compound  space group  method  result
Ir1 Rh2 V1  #40  DFT-PBEsol  elastic Debye temperature 486.7 K
BaCaS2O8  R-3  MACE-MPA-0 (machine-learned potential)  lowest optical phonon at the zone centre (negative if imaginary) 65.61 cm⁻¹